Simulation summary

We ran r²SCAN+rVV10 on the reaction O-H* + Mo(PhEt)2 → O-Mo(PhEt)(PhEt·H)* (Mo(PhEt)2 = bis(ethylbenzene)molybdenum) on methylated amorphous SiO2 as a model for SiOCH, with 2.8 Si–CH3 nm⁻² and 1.4 OH nm⁻² (surface cell area 1.45 nm²) (remark: this method missed its lab check on barriers; a lower path may exist; one patch of a glass that a learned potential made; the saddle may be that of another motion; the slab may have a lower form) and found that its activation barrier from the adsorbed state is 1.45 eV and its transition-state energy relative to the separated reactants is 0.55 eV. When a Si atom (bonded to 3 O at 1.63 to 1.64 Å and 1 Si at 2.38 Å; 1.4 Å from the defect's centre; 5.4 Å into the amorphous SiO2 from the interface) at an O vacancy (charge 0; 4.7 Å into the amorphous SiO2 from the interface) in a stack of SiO2/Si(110) is calculated with r²SCAN ΔSCF on HSE06 geometries (remark: atoms' shifts narrowly missed their lab check; one small model of the interface; the frozen core made Si's shifts 12% too large in test molecules; includes this model's interface dipole), the Si 2p binding energy shift with respect to the average in the interior of defect-free silicon is 3.21 eV. When the reaction Al(N(CH3)2)* + H* → Al* + HN(CH3)2* on Al-terminated Al3Ti(110) is calculated with harmonic transition-state theory on optB88-vdW//rev-vdW-DF2 (remark: the same calculation in rev-vdW-DF2 missed its lab check on barriers; the saddle is only one stage's, and another may be higher; a lower minimum lies just before the saddle; DFT didn't follow the whole path), the log10 of the forward rate constant in s⁻¹ at 200 °C, per site at unit coverages is 0.8, the log10 of the forward rate constant in s⁻¹ at 300 °C, per site at unit coverages is 3.2 and the log10 of the forward rate constant in s⁻¹ at 400 °C, per site at unit coverages is 4.9. When the reaction IrO(cod)* → Ir(cod)* + O* on Ir(211) (cod: 1,5-cyclooctadiene) is calculated with r²SCAN+rVV10//rev-vdW-DF2 (remark: the same calculation in rev-vdW-DF2 missed its lab check), the transition-state energy relative to the adsorbed reactant is 0.47 eV. When wurtzite AlN co-doped with 12.5% Mg and 12.5% Zr on the cation sublattice, with the dopants filling adjacent basal planes one after another (relaxed lattice, Al36Mg6Zr6N48 simulation cell) is calculated with HSE06 hybrid DFT (remark: the same calculation in r2SCAN+rVV10 missed its lab check), the high-frequency dielectric constant perpendicular to the c axis is 4.66 and the high-frequency relative permittivity ε∞ along c is 4.68. We ran ωB97M-V/SMD//B3LYP-D4 on the second intermediate in the aqueous oxidation of the Si-Si bond of SiF-Si at a corner of a ten-atom cage cut from silicon and capped with H, as on a (111) face (a cluster model of silicon) by HO2⁻ (3 further explicit waters, etchant at 1 mol/L, multistep oxidation; at this point: with the bond broken and a new group on the center) and found that its Si-Si Wiberg bond order (bond to the leaving group) is 0.03, its charge of the central Si in Knizia's intrinsic atomic orbital scheme is 1.11 e, its q_IAO(leaving Si) is -0.27 e and its Wiberg index of the Si–O bond just formed is 0.78. We ran ωB97M-V//ωB97X-D3(BJ) on dissociative electron attachment to gas-phase WOI yielding WI⁻ + O (remark: not checked against measurements; a ground state's spin is unsure) and found that its thermochemical reaction threshold ΔE(0 K) is 5.57 eV. When oxygen vacancy in amorphous In–Ga–Zn–O (In:Ga:Zn = 3:2:1) (174-atom cell, configuration 2) is calculated with HSE06 (relaxed in HSE06) (remark: a learned potential made the glass; not checked against measurements; the highest saddle's energy is only estimated; corrected for the glass's own relaxation), the percolation threshold energy for long-range hopping above the most stable site, charge state +2 is 1.45 eV. We ran ωB97M-V//PBE0-D3(BJ) on the gas-phase reaction Ba(NMe2)2 → Ba(NMe2) + NMe2 (remark: not checked against measurements) and found that its bond dissociation energy at 298 K (as an enthalpy) is 263.6 kJ mol⁻¹, its Gibbs energy change on reaction at 298 K and 1 bar is 213 kJ mol⁻¹, its Gibbs energy change on reaction at 500 K and 1 bar is 176 kJ mol⁻¹ and its Gibbs energy change on reaction at 700 K and 1 bar is 140 kJ mol⁻¹. We ran DD-r²SCAN on Zr-site As in m-zirconia (ground-state structure at each charge state q) (remark: not checked against measurements) and found that its minimum eigenvalue of the elastic dipole tensor P(q = +1), electron chemical potential at the VBM (positive for a defect that expands the host) is -19.9 eV, its elastic dipole P_mid (intermediate eigenvalue, positive for outward expansion of the crystal), charge +1, EF = VBM is -6.3 eV and its P_max(q = +1, EF = E_VBM), largest eigenvalue of the elastic dipole tensor (positive = expansion) is 3.3 eV. When an In atom (with a share of the trapped electrons; neighbours O at 2.20, 2.22 and 2.24 Å; nearest metal Zn at 2.96 Å; 3.88 Å from the defect) at interstitial H (charge -1; as a hydroxyl; nearest metals Zn at 2.3 Å, Ga at 2.3 Å, In at 2.5 Å, Ga at 2.8 Å and In at 2.8 Å) in a-InGaZnO4 cooled at a rate of 3 × 10¹² K/s is calculated with LAK ΔSCF on r²SCAN geometries (remark: not checked against measurements; a learned potential made the glass; it may ionize in a larger cell; metals trap two of the electrons, and in HSE06 such forms are almost never as stable as charge +1; without the cell's charged background, about 0.2 eV higher per unit of positive charge), the ΔEB(In 3d) with respect to the pristine-film In average is -0.51 eV. We ran scalar-relativistic r²SCAN on an isolated neutral N–Ar atom pair (lowest-energy state found, separate α and β spatial orbitals) and found that its expectation value of the total spin-squared operator S² at r = 0.35 Å is 0.75, its expectation value of the total spin-squared operator S² at r = 0.4 Å is 0.75, its expectation value of the total spin-squared operator S² at r = 0.45 Å is 0.75, its expectation value of the total spin-squared operator S² at r = 0.5 Å is 0.75, its expectation value of the total spin-squared operator S² at r = 0.6 Å is 0.76 and its expectation value of the total spin-squared operator S² at r = 0.7 Å is 0.76. We ran optB88-vdW//r²SCAN+rVV10 on the reaction phenol → C6H5O* + H* (by C-H scission) on bare Cu(111) surface (surface cell area 0.88 nm²) (remark: r2SCAN+rVV10 missed its lab check on barriers) and found that its activation barrier from the adsorbed state is 1.61 eV and its transition-state energy relative to the separated reactants is 0.86 eV. We ran HSE06 hybrid DFT on H interstitial in amorphous In-Ga-Zn-O (In:Ga:Zn = 4:1:1) (EF at CBM, ½H2 as reference state, 174-atom structure no. 5) (remark: a learned potential made the glass; the activation energy is too high, to judge by measurements) and found that its formation energy of the most stable site plus percolation barrier for migration, charge +1 is -0.03 eV. When gaseous HfF⁺ (singlet, cation of: hafnium monofluoride) is calculated with ωB97M-V//ωB97X-D3(BJ) (remark: spin-contaminated), the singlet–triplet electronic energy gap (ET − ES) is 0.36 eV. When an isolated neutral Be–Br atom pair (lowest-energy state found, ratio of the interatomic potential to the unscreened nuclear repulsion) is calculated with scalar-relativistic r²SCAN (remark: not checked against measurements), the screening function χ at an internuclear separation of 0.8 Å is 0.0305, the screening function χ at an internuclear separation of 0.9 Å is 0.0226, the screening function χ at an internuclear separation of 1 Å is 0.0163, the screening function χ at an internuclear separation of 1.1 Å is 0.0111, the screening function χ at an internuclear separation of 1.2 Å is 0.00693 and the screening function χ at an internuclear separation of 1.3 Å is 0.00372. We ran r²SCAN + defect scattering theory on Cl on Sc's site in Al3Sc (Pm-3m) (remark: not checked against measurements) and found that its dρ_0/dc (c → 0) is 11.2 μΩ cm per at.%. When H⁻ formation from gaseous InH3 by electron-induced ion-pair dissociation, leaving InH2⁺ is calculated with CCSD(T)//ωB97X-D3(BJ) (remark: not checked against measurements), the thermochemical reaction threshold ΔE(0 K) is 9.00 eV. When a C3≡Si• dangling bond near the SiO2/4H-SiC polar-face interfaces, model 3 (0.6 Å into the 4H-SiC from interface 1, the Si face, (0001), of 4H-SiC against SiO2, total charge 0, reaction: Si• + H2 → Si-H + H) is calculated with HISS (remark: one path at one site in one model; the released atom ends up bonded, not free; the same calculation in HSE06 missed its lab check), the ΔETS vs. DB⁰ + H2(g) is 0.80 eV, the final-state energy relative to the isolated neutral dangling bond and gas-phase H2 is -1.81 eV and the energy of the separated products relative to the separated reactants is 0.59 eV. We ran r2SCAN meta-GGA on germanium (space group Fd-3m) substitutionally doped with boron to 3.4×10²⁰ atoms/cm³ (0.781 atomic percent) (periodic arrangement of neutral dopant atoms, undoped bulk r2SCAN cell dimensions, without spin-orbit coupling, E_CBM evaluated at L) (remark: not checked against measurements) and found that its depth of the Fermi level below the VBM is 0.212 eV and its CBM position above EF is 0.645 eV. When an O atom (bonded to 1 In and 2 Zn; 3.39 Å from the defect) at an O vacancy holding two H (charge 0; as two H on metals; the missing O was bonded to 2 In and 1 Ga; nearest metals Ga at 1.8 Å, In at 2.1 Å, Zn at 3.0 Å, In at 3.2 Å and Zn at 3.4 Å) in amorphous In-Ga-Zn oxide (In:Ga:Zn = 5:1:6) is calculated with r2SCAN meta-GGA (remark: not checked against measurements; a learned potential made the glass; includes a lasting rearrangement of the glass; with the core hole its sign may differ), the ΔEB(O 1s, initial state) with respect to the pristine-film O average is -0.17 eV and the initial-state O 1s core-level binding energy shift relative to the same atom in the defect-free structure is -0.04 eV. When the reaction Ru(cyclo[CH2CHCHCHCHCH])(CO)3* → Ru(CO)3* + cyclo[CH2CHCHCHCHCH]* on Ru/Si-terminated CsCl-type RuSi(110) is calculated with r²SCAN+rVV10//rev-vdW-DF2 (remark: the same calculation in rev-vdW-DF2 missed its lab check; only an estimate, as no saddle converged), the transition-state energy relative to the adsorbed reactant is 0.48 eV. When a freestanding 1.74 nm (112) film of tantalum phosphide (TaP) (I41md, No. 109) (asymmetric slab of 16 atomic layers, Ta-terminated top surface) is calculated with r2SCAN meta-GGA (remark: magnetic here, unlike the bulk, perhaps spuriously; functionals differ widely on its moments), the maximum magnetic moment per atomic site is 0.43 μ_B, the minimum local magnetic moment (negative if antiparallel to the largest) is -0.01 μ_B and the signed sum of atomic magnetic moments in the 32-atom cell is 0.86 μ_B. When perovskite BaTiO3 ((111) film at 0% biaxial strain, space group Cm, pseudocubic axes a ≤ b ≤ c, single domain at 0 K and fixed strain) is calculated with r²SCAN+rVV10 with PBEsol's Born charges and ε∞ (remark: this method missed its lab check; functionals give different space groups; the cell is polar, so this may be a frozen ferroelectric's response), the minimum principal static relative permittivity is 29.2, the second-largest principal static dielectric constant is 55.4 and the highest principal value of the static permittivity tensor is 67.1.